Simulation summary

formula  symmetry  method  cell parameter a [angstrom]  unit-cell parameter c [angstrom]  density [g/cm^3]  mean nearest-neighbor separation [angstrom]  minimum first-shell coordination distance d_min of Ti [angstrom]  longest Ti–X distance (X = first-shell neighbor) [angstrom]
SrPbTi2O6  P4mm  DFT-PBE  5.530  4.223  6.256  2.024  1.792  1.980